At the PBEsol on r2SCAN+rVV10 geometries level, a free-standing (001) film of 6 cation layers cut from polar orthorhombic (Pca21) Hf0.5Zr0.5O2 (polar axis c, Hf and Zr in alternate planes, 1×2 cell, with 2 × (OH⁻ added on the positive face and H⁺ added on the negative face), doped with 2 Nd for Hf and 1 O vacancy per 53 Å² cell, dopants in the outermost cation layer at the polarization's negative face) (remark: not checked against measurements) shows a solution energy (taking up hexagonal Nd2O3 and giving off monoclinic HfO2) of -0.549 eV per Nd.